With rev-vdW-DF2, we obtain for the reaction RhO(chd)* → RhO* + chd* on Rh(111) (chd: 1,3-cyclohexadiene) (remark: DFT didn't follow the whole path) a Rh-C distance in the transition state (breaking bond) of 2.05 Å, a magnitude of the transition state's imaginary frequency (rigid slab) of 118 cm-1, a net Bader charge on the adsorbate in the transition state of -0.50 e and a zero-point correction to the forward barrier of -0.07 eV.